| compound | symmetry | case | functional | remark | result |
|---|---|---|---|---|---|
| monoclinic HfO2 | P21/c | Ca on Hf's site | DD-RSH-CAM | - | highest stable charge state 2 e; lower limit of the stable charge states -2 e |
| alpha-SnO | P4/nmm | vanadium substituting for tin | r2SCAN+rVV10 with HSE06 band edges | this method missed its lab check | highest stable charge state 1 e; lower limit of the stable charge states 0.00 e |
| 3C-SiC | - | silver at an interstitial site (Agᵢ) | r2SCAN with HSE06 band edges | a lower state may be missing; a further charge may be stable | highest stable charge state 1 e; lower limit of the stable charge states 0.00 e |
| anatase TiO₂ | - | calcium substituting for titanium (CaTi) | r2SCAN with HSE06 band edges | a charge may not be stable; a further charge may be stable | highest stable charge state 2 e; lower limit of the stable charge states -2 e |
| α-Si₃N₄ | P31c | niobium substituting for silicon (NbSi), on the 6c site with 4 N neighbours at a mean 1.74 Å | r2SCAN with HSE06 band edges | a further charge may be stable; this method missed its lab check | highest stable charge state 1 e; lower limit of the stable charge states -3 e |
| 2H-MoSe₂ | - | antimony substituting for selenium (SbSe) | DFT-HSE06 | not checked against measurements | highest stable charge state 0.00 e; lower limit of the stable charge states -1 e |
| diamond-cubic Ge | Fd-3m | Ni on Ge's site | DD-RSH-CAM | a further charge may be stable; this method missed its lab check | highest stable charge state 0.00 e |
| zinc indium gallium oxide ZnInGaO₄ | R3m | tungsten substituting for indium (WIn) | DFT-HSE06 | a further charge may be stable | highest stable charge state 3 e; lower limit of the stable charge states 0.00 e |
| beta-Ga₂O₃ | C2/m | silicon substituting for oxygen (SiO), on the 4i site with 3 Ga neighbours at a mean 1.87 Å | DFT-HSE06 | a lower state may be missing; a further charge may be stable | highest stable charge state 4 e; lower limit of the stable charge states 0.00 e |
| extra O atom on the surface of free-standing puckered monolayer SnSe | - | - | DFT-HSE06 | a further charge may be stable | most positive stable charge state 0.00 e; lower limit of the stable charge-state range -2 e |
| zinc-blende AlP | F4̄3m | iron at an interstitial site (Feᵢ) | DD-RSH-CAM | a lower state may be missing; a further charge may be stable; this method missed its lab check | highest stable charge state 2 e; lower limit of the stable charge states 0.00 e |
| cubic Y2O3 | Ia-3 | Mo on Y's site, on the 8a site with 6 O neighbours at a mean 2.28 Å | DD-RSH-CAM | - | highest stable charge state 3 e |
| substitutional Sn on the Si site in freestanding MoSi₂N₄ monolayer | - | - | DFT-HSE06 | - | most positive stable charge state 0.00 e; lower limit of the stable charge-state range -2 e |
| rhombohedral LiNbO₃ | R3c | gallium substituting for niobium (GaNb) | DFT-HSE06 | the carriers may be the host's own; a charge may not be stable; a further charge may be stable | highest stable charge state 4 e |
| CdI2-type HfS₂ | - | copper at an interstitial site (Cuᵢ) | DFT-HSE06 | a lower state may be missing; this method missed its lab check | highest stable charge state 1 e; lower limit of the stable charge states 0.00 e |
| cubic GaAs | - | silicon at an interstitial site (Siᵢ) | r2SCAN with HSE06 band edges | a lower state may be missing | highest stable charge state 2 e |